Task: estimate the r2SCAN-D4/SMD//B3LYP-D4 result for the cleavage of the Si–N bond in the silicon nitride model cluster Si(NH$_2$)(OH)$_2$-N(SiH$_3$)$_2$ by aqueous OH⁻ in the presence of N(CH$_3$)$_4$⁺ (3 further explicit waters, etchant at 1 mol/L, its parts already together, associative path) (remark: this method missed its lab check).
Answer: G(reactant complex) − G(separated reactants) at 25 °C -19.9 kJ mol⁻¹, Gibbs free energy of the first transition state (Si-O bond formation) relative to the separated reactants at 25 °C 41.4 kJ mol⁻¹, ΔG for forming the first intermediate, an adduct, from the separate reactants at 25 °C 13.8 kJ mol⁻¹, TS2 free energy referenced to the free reactants (H-transfer step, T = 25 °C) 28.2 kJ mol⁻¹, ΔG(IM2) relative to isolated reactants (adduct, T = 25 °C) -2.0 kJ mol⁻¹ and Gibbs free energy of the third intermediate (adduct) relative to the separated reactants at 25 °C -10.1 kJ mol⁻¹